{"formula": "orthorhombic TaRhZn₂", "sg": "Cmm2, no. 35", "xc": "DFT-r2SCAN", "elastic-constant Debye temperature T_D [K]": 329.5}
{"formula": "monoclinic TaNi₅", "sg": "P2/m, no. 10", "xc": "DFT-r2SCAN", "elastic-constant Debye temperature T_D [K]": 434.1}
{"formula": "Ca2Pt2In", "sg": "C2/c", "xc": "DFT-r2SCAN", "elastic-constant Debye temperature T_D [K]": 227.1}
{"formula": "orthorhombic CuAgHgSiSe₂Te₂", "sg": "Aem2, no. 39", "xc": "MACE-MPA-0+D3(BJ) (machine-learned potential)", "elastic-constant Debye temperature T_D [K]": 163.2}
{"formula": "rhombohedral CaIrGaAl", "sg": "R3m, no. 160", "xc": "DFT-PBEsol", "elastic-constant Debye temperature T_D [K]": 291.4}
{"formula": "monoclinic germylpotassium (KGeH₃)", "sg": "P2₁/m, no. 11", "xc": "DFT-r2SCAN", "elastic-constant Debye temperature T_D [K]": 242.4}
{"formula": "tetragonal IrPdZnSn", "sg": "I-4m2, no. 119", "xc": "DFT-PBEsol", "elastic-constant Debye temperature T_D [K]": 258.9}
{"formula": "BaSr2Ga2Si2", "sg": "Immm", "xc": "DFT-PBEsol", "elastic-constant Debye temperature T_D [K]": 300.1}
{"formula": "orthorhombic AgAu₅Cu", "sg": "Imm2, no. 44", "xc": "EAM (force field)", "elastic-constant Debye temperature T_D [K]": 185.8}
{"formula": "monoclinic YScNb₂O₈", "sg": "P2, no. 3", "xc": "MACE-MPA-0 (machine-learned potential)", "elastic-constant Debye temperature T_D [K]": 373.5}
{"formula": "Ag2GeTe3", "sg": "Imm2", "xc": "DFT-PBEsol", "elastic-constant Debye temperature T_D [K]": 160.8}
{"formula": "orthorhombic CaPtAuAl₂", "sg": "Fmm2, no. 42", "xc": "DFT-PBEsol", "elastic-constant Debye temperature T_D [K]": 221.1}